First-principles data

We ran RPBE on C at the Σ5 (001) twist GB in fcc Cu (one impurity atom per 0.64 nm²) (remark: the same calculation in r2SCAN missed its lab check) and found that its segregation energy from an interstitial site in bulk Cu (negative if bound) (most stable site) is -0.60 eV.
When substitutional Na on the Hf site in monoclinic HfO₂ (space group P2₁/c, no. 14) (defects of charge -3, no scattering by free electrons or holes, mean over crystal directions) is calculated with HSE06 (partly with r²SCAN force constants) + T-matrix and Boltzmann transport (remark: the same calculation in r2SCAN missed its lab check on dopants that give free carriers; the defect's scattering is probably a little low; the host's anharmonic force constants fit less well than usual), the threshold defect concentration (lowering the lattice thermal conductivity at 300 K by 10%) is 4e+19 cm⁻³ and the threshold defect concentration (lowering the lattice thermal conductivity at 300 K by 50%) is 5.7e+20 cm⁻³.
When the surface reaction SiHI₂* → SiHI* + I* on the Si-terminated IrSi(011) surface (axes b < a < c) is calculated with rev-vdW-DF2, the I-Si distance in the transition state (breaking bond) is 2.78 Å, the magnitude of the transition state's imaginary frequency (rigid slab) is 62 cm-1, the net Bader charge on the adsorbate in the transition state is 0.29 e and the zero-point correction to the forward barrier is -0.01 eV.
When a free-standing rutile (P42/mnm) TiO₂(100) slab with 6 cation layers (2×2 lateral supercell (A = 54 Å²), top and bottom surfaces each carrying 5 H₂O) is calculated with r²SCAN on r²SCAN+rVV10 geometries (remark: not checked against measurements; some molecules are loosely bound and turn easily; sensitive to the arrangement of H), the magnitude of the difference between its faces' vacuum levels is 0.01 eV.
We ran HSE06-D3(BJ)//r²SCAN+rVV10 on the reaction Si2H6(g) → SiH3* + SiH3* (dissociative adsorption; the two halves go to the two atoms of one dimer) at whichever two nearby dimer atoms give the lowest path (bare Si and bare Si) on clean (001) surface of silicon with 2×1 periodicity (2.36 nm² surface cell) (remark: not checked against measurements) and found that its adsorption energy before reaction (negative if bound) is -0.83 eV and its reaction energy (from the separated reactants to the product) is -2.72 eV.
We ran B2GP-PLYP-D3(BJ)//ωB97X-D3(BJ) on the gas-phase dissociative ionization e⁻ + Ni(CO)3(NCMe) → Ni(CO)2(NCMe)⁺ + CO + 2 e⁻ (NCMe: acetonitrile) (remark: not checked against measurements; the double hybrid and the other functionals disagree) and found that its thermochemical threshold energy at 0 K is 9.70 eV.
We ran r²SCAN-D4//ωB97X-D3(BJ) on dissociative electron attachment to gas-phase SnF₄(C₂H₄) yielding F⁻ and SnF₃(C₂H₄) (remark: not checked against measurements) and found that its thermochemical threshold energy at 0 K is 1.13 eV.
When the gas-phase reaction W((CH3)3CN)2(N(CH3)2)2 → W(CH3C(CH3)N)((CH3)3CN)(N(CH3)2)2 + CH3 is calculated with optB88-vdW//PBE0-D3(BJ) (remark: not checked against measurements), the reaction enthalpy at 298 K is 274.7 kJ/mol.
When substitutional Cr on the Ga site in GaAs (total magnetic moment 2 μB for q = +1 and 3 μB for q = 0) is calculated with r²SCAN (remark: may be a broken-symmetry spin state; such values missed their lab check), the emission width at 0 K (electron capture at charge +1) is 0.11 eV.
When an O atom (bonded to 2 In, 1 Ga and 1 Zn; 3.89 Å from the defect) at interstitial H (charge -1; as a hydroxyl; nearest metals Ga at 2.5 Å, Zn at 2.7 Å, In at 3.0 Å, In at 3.2 Å and Zn at 3.6 Å) in amorphous InGaZnO4 is calculated with HSE06 on r²SCAN geometries (remark: such values missed their lab check; a learned potential made the glass; metals trap two of the electrons, and in HSE06 such forms are almost never as stable as charge +1; includes a lasting rearrangement of the glass), the quadrupole coupling C_Q of ¹⁷O is -3.26 MHz.
We ran r²SCAN+rVV10 on MoOCl4 adsorbed on Cu2O(100) with 5.6 bridging OH per nm² (a model of copper's native oxide) (1.43 nm² cell) (remark: an electron probably moves on adsorption) and found that its change in the cell's dipole moment on adsorption (positive if its positive end points outward) is -1.05 e Å, its zero-point correction to the adsorption energy is 0.01 eV and its harmonic entropy of adsorption (250 °C, 1 bar) is -175 J/(mol K).
We ran r²SCAN+rVV10 on HF adsorbed on the clean Ru(0001) surface (molecular adsorption, coverage 0.99 nm⁻²) and found that its net Bader charge on the adsorbate is -0.05 e and its work function change on adsorption is -0.09 eV.